Computed values

rev-vdW-DF2 gives the Si(CH3)2(OH) adsorbate on W(110) a nearest surface W distance from adsorbate Si of 2.56 Å, a nearest surface W distance from adsorbate O of 2.22 Å, a maximum C–Si bond distance in the adsorbate of 1.91 Å and an intra-adsorbate Si–O bond length of 1.78 Å.